Simulation summary

Ta4NbV3C8 (space group Pmm2), neutral Ta vacancy (site 2 of 3), 32-atom cell / r²SCAN / average displacement of first-nearest-neighbor atoms away from the defect site: 0.023 Å / greatest distance moved by any host atom: 0.163 Å
Cd₃HgSe₃Te (space group P3m1, No. 156), neutral antisite Se on the Te sublattice, 32-atom supercell / r²SCAN / average displacement of first-nearest-neighbor atoms away from the defect site: -0.113 Å / greatest distance moved by any host atom: 0.191 Å
WMo3N2 (space group P-4m2), neutral W vacancy, 24-atom cell / r²SCAN / average displacement of first-nearest-neighbor atoms away from the defect site: 0.008 Å / greatest distance moved by any host atom: 0.144 Å
Sc8C3N (space group R-3m), neutral N vacancy, 48-atom cell / r²SCAN / average displacement of first-nearest-neighbor atoms away from the defect site: 0.113 Å / greatest distance moved by any host atom: 0.114 Å
Ca₃Ni₄Si₄ (space group I4̄3m, No. 217), neutral antisite Si on the Ni sublattice, 33-atom supercell / r²SCAN / average displacement of first-nearest-neighbor atoms away from the defect site: 0.112 Å / greatest distance moved by any host atom: 0.172 Å
Mg₄NiRh₃ (space group R3̄m, No. 166), neutral Mg monovacancy (next to 3 Ni and 5 Rh), 32-atom supercell / r²SCAN / average displacement of first-nearest-neighbor atoms away from the defect site: -0.140 Å / greatest distance moved by any host atom: 0.231 Å
S₄SnV (space group P2₁/c, No. 14), neutral antisite S on the vanadium sublattice, 24-atom supercell / GGA-PBEsol / average displacement of first-nearest-neighbor atoms away from the defect site: 0.145 Å / greatest distance moved by any host atom: 0.978 Å
HfO₈Sn₃ (space group Cm, No. 8), neutral Sn monovacancy (site 3 of 3), 36-atom supercell / HSE06 / average displacement of first-nearest-neighbor atoms away from the defect site: 0.162 Å / greatest distance moved by any host atom: 0.211 Å
AlN₂Sc₃ (space group P6₃/mmc, No. 194), neutral N monovacancy, 48-atom supercell / r²SCAN / average displacement of first-nearest-neighbor atoms away from the defect site: 0.067 Å / greatest distance moved by any host atom: 0.072 Å
SrNb6Sn6 (space group P6/mmm), neutral Sr-on-Sn antisite (site 3 of 3), 26-atom cell / r²SCAN / average displacement of first-nearest-neighbor atoms away from the defect site: 0.024 Å / greatest distance moved by any host atom: 0.497 Å
Ag₂Cr₃S₈Ta (space group R3̄m, No. 166), neutral S monovacancy (next to 1 Ag and 3 Cr), 28-atom supercell / r²SCAN / average displacement of first-nearest-neighbor atoms away from the defect site: -0.410 Å / greatest distance moved by any host atom: 1.705 Å
IrSiTi (space group P31m, No. 157), neutral Ti monovacancy, 27-atom supercell / r²SCAN / average displacement of first-nearest-neighbor atoms away from the defect site: -0.019 Å / greatest distance moved by any host atom: 0.361 Å
RbCaCl3 (space group R3c), neutral Ca-on-Rb antisite, 40-atom cell / r²SCAN / average displacement of first-nearest-neighbor atoms away from the defect site: -0.334 Å / greatest distance moved by any host atom: 0.509 Å
YWO4 (space group C2/c), neutral O vacancy (3-fold site), 24-atom cell / r²SCAN / average displacement of first-nearest-neighbor atoms away from the defect site: -0.192 Å / greatest distance moved by any host atom: 0.380 Å
AlGa₂N₅Sc₂ (space group R3m, No. 160), neutral antisite Ga on the Sc sublattice (site 1 of 2), 40-atom supercell / r²SCAN / average displacement of first-nearest-neighbor atoms away from the defect site: -0.040 Å / greatest distance moved by any host atom: 0.049 Å
PtS₆Zr₂ (space group P3̄m1, No. 164), neutral Pt monovacancy, 36-atom supercell / r2SCAN+D3(BJ) / average displacement of first-nearest-neighbor atoms away from the defect site: -0.138 Å / greatest distance moved by any host atom: 0.851 Å